Simulation summary

PW91 predicts that the (100) surface of PtNiGeSi (Pmn21) (3.5 Å film) has a density of states N(E) averaged over approximately E$_F$ ± 0.2 eV of 0.621 states/eV per atom. DFT-PBE gives MnCdPI(11$\bar{2}$0) surface (P3m1) (3.9 Å film) an average nearest-neighbor distance ⟨d$_{NN}$⟩ of 2.582 Å, a geometric slab thickness excluding atomic radii of 3.045 Å and a minimum nearest-neighbour distance of 2.449 Å.